Calculated properties

Within r2SCAN+U, Ni$_4$TiGeO$_8$ (#216) (for T = 600 K) is found to have a force from third-order IFCs as % of that from second-order IFCs at classical thermal displacements of 23, a 4ph percentage of the scattering rate of heat-carrying modes of 7 and a tunnelling contribution as a percentage of thermal conductivity of 6.